Simulation summary

amorphous In-Ga-Zn oxide (In:Ga:Zn = 2:1:3), O atom (bonded to 2 In and 1 Ga at 1.92 to 2.11 Å), defect-free, quenched sample 7 / r2SCAN (remark: such values missed their lab check; a learned potential made the glass) / ¹⁷O quadrupolar coupling constant C_Q: 6.05 MHz / ηQ: 0.36
amorphous In-Zn mixed oxide with a molar In-to-Zn ratio of 1:1, O atom (bonded to 3 In and 1 Zn; 3.36 Å from the defect) at an O vacancy (charge 0; the missing O was bonded to 3 In; nearest metals In at 2.0 Å, In at 2.3 Å, In at 2.6 Å, Zn at 3.2 Å and Zn at 3.3 Å) / LAK on r2SCAN geometries (remark: such values missed their lab check; a learned potential made the glass; it may ionize in a larger cell) / ¹⁷O quadrupolar coupling constant C_Q: 1.57 MHz
amorphous In-Zn mixed oxide with a molar In-to-Zn ratio of 5:1, O atom (bonded to 3 In and 1 Zn; 3.15 Å from the defect) at an O vacancy with one H 2.1 Å away (charge -1; as H on metal; the missing O was bonded to 3 In; the metals nearest to the vacant site are In at 1.7 Å, In at 1.8 Å, In at 2.2 Å, In at 3.6 Å and In at 3.9 Å) / LAK on r2SCAN geometries (remark: such values missed their lab check; a learned potential made the glass; the structure isn't a minimum in HSE06; metals trap two of the electrons, and in HSE06 such forms are almost never as stable as charge +1) / ¹⁷O quadrupolar coupling constant C_Q: -0.71 MHz
amorphous 10:1:1 indium-gallium-zinc oxide, O atom (bonded to 4 In; 2.83 Å from the defect) at an O vacancy holding one H (charge -1; as H on metal; the missing O was bonded to 3 In and 1 Ga; nearest metals In at 1.8 Å, Ga at 1.9 Å, In at 2.4 Å, In at 2.8 Å and In at 3.4 Å) / LAK on r2SCAN geometries (remark: such values missed their lab check; a learned potential made the glass; it may ionize in a larger cell; metals trap two of the electrons, and in HSE06 such forms are almost never as stable as charge +1) / ¹⁷O quadrupolar coupling constant C_Q: 2.30 MHz